First-principles data

Crystal; Case; Theory; Result
gaseous Sc(NH2)(OiPr)2⁻; doublet, anion of: amidodiisopropoxoscandium; ωB97X-D3(BJ); "Sc Hirshfeld charge 0.14 e; Hirshfeld fragment charge of the amide (NH2) ligand -0.35 e; Hirshfeld charge on each isopropoxo ligand -0.40 e; Sc Hirshfeld spin population 0.90; amido ligand spin population (Hirshfeld) 0.02; Hirshfeld spin population on each isopropoxo ligand 0.04"
gaseous ScCl2(NiPr2); name: dichloro(diisopropylamido)scandium; ωB97X-D3(BJ); "Sc Hirshfeld charge 0.51 e; Hirshfeld (stockholder) charge of each Cl atom -0.30 e; Hirshfeld fragment charge, NiPr₂ 0.09 e"
gaseous ScCp2(SH)⁻; doublet, anion of: bis(cyclopentadienyl)(sulfanyl)scandium; ωB97X-D3(BJ); "Sc Hirshfeld charge 0.21 e; Hirshfeld fragment charge of each Cp -0.41 e; net charge on the sulfhydryl group from Hirshfeld population analysis -0.41 e; Sc Hirshfeld spin population 0.73; Hirshfeld spin population on each cyclopentadienyl ligand 0.13; Hirshfeld spin population on the sulfanyl ligand 0.01"